Simulation summary

formula, space group, case, functional, remark, result
Ti3IrSi4, "Pm, #6", -, DFT-PBEsol, -, electronic DOS in a window of about ±0.4 eV centered on the Fermi energy 0.560 states/eV per atom
Mg2ZnSi2GeP6, "Cm, #8", -, PBE+D3(BJ), "doubtful: the average over energy may be far from the value at the Fermi level itself, and can even change the other way", electronic DOS in a window of about ±0.4 eV centered on the Fermi energy 0.203 states/eV per atom
WCuAl4, "Cmme, #67", "Li dopant on a Cu site, 1 in 6", DFT-PBEsol, -, electronic DOS in a window of about ±0.4 eV centered on the Fermi energy 0.442 states/eV per atom
Co2B, "I4/mcm, #140", "Pd dopant on a Co site, 25% Pd", DFT-PBE, -, electronic DOS in a window of about ±0.4 eV centered on the Fermi energy 1.056 states/eV per atom; DOS spin polarization near EF -55.91 %; net spin magnetic moment per cell 3.326 μB; max. atomic spin moment ms 1.117 μB
Hf3Zr4ON6, "P1, #1", far pair, DFT-PBE, -, electronic DOS in a window of about ±0.4 eV centered on the Fermi energy 0.331 states/eV per atom
Hf3Ta3BC5, "Cm, #8", -, DFT (r2SCAN), -, electronic DOS in a window of about ±0.4 eV centered on the Fermi energy 0.245 states/eV per atom
NbWMo2S8, Pmm2, "neutral Mo vacancy (site 1 of 2), 24-atom cell", DFT (LDA), "doubtful: the cell, or its vacuum, may be too small for this result", electronic DOS in a window of about ±0.4 eV centered on the Fermi energy 0.185 states/eV per atom
Y4C4I3Br, -, 2D sheet, DFT-PBE, -, electronic DOS in a window of about ±0.4 eV centered on the Fermi energy 0.247 states/eV per atom
TiHfSe4, P-3m1, "As substituting for Se (next to 3 Ti), 25% As", DFT (r2SCAN), -, electronic DOS in a window of about ±0.4 eV centered on the Fermi energy 0.346 states/eV per atom
TiMoN, I-4m2, "C substituting for N (next to 2 Mo and 4 Ti), under +0.8% of biaxial strain in the (001) plane, 25% C", DFT (r2SCAN), -, electronic DOS in a window of about ±0.4 eV centered on the Fermi energy 0.568 states/eV per atom
Nb2CrB2, "P4/mbm, #127", "neutral N interstitial, 30-atom cell", DFT (r2SCAN), -, electronic DOS in a window of about ±0.4 eV centered on the Fermi energy 0.389 states/eV per atom
NbW3S8, Pmm2, "neutral Nb-on-W antisite (site 3 of 3), 24-atom cell", GFN1-xTB (tight binding), -, electronic DOS in a window of about ±0.4 eV centered on the Fermi energy 0.480 states/eV per atom